Formula  Symmetry  Theory  Remark  Mixing energy relative to BaTiN2 and BaTiP2 in the P4/nmm structure [meV/atom]
BaTiPN  P4/nmm  DFT-HSE06  doubtful: it includes the strain energy of another functional's geometry  152.3
Ba2Ti2PN3  Imma  MACE-MPA-0 (machine-learned potential)  doubtful: the cell and its end members may not have kept one structure  83.78